Calculated properties

crystal & space group & system & theory & result \\
\hline
BaZnSbF & #129 & cell parameters taken from BaZnAsF & GGA-PBE & shear modulus (Hill average) 20.44 GPa; Young's modulus (Hill average) 55.83 GPa; elastic constant C11 119.8 GPa; elastic constant C12 56.13 GPa; elastic constant C13 54.82 GPa; elastic constant C33 74.46 GPa \\
Al₃As₂Sb & #44 & - & GGA-PBE & shear modulus (Hill average) 35.42 GPa; Young's modulus (Hill average) 88.86 GPa \\